DFT results

r2SCAN+rVV10 gives Ca/Zr co-doped SrTiO3 perovskite (4 Ca replacing Sr and 4 Zr replacing Ti per 8 f.u.) (one quasi-random cell, stress-free) (remark: not checked against measurements; the perovskite cell's tilts and polarity may come from its cation order) a total energy minus the combined energy of 0.5 SrTiO3 and 0.5 CaZrO3, each in the perovskite structure of 157.4 meV per formula unit.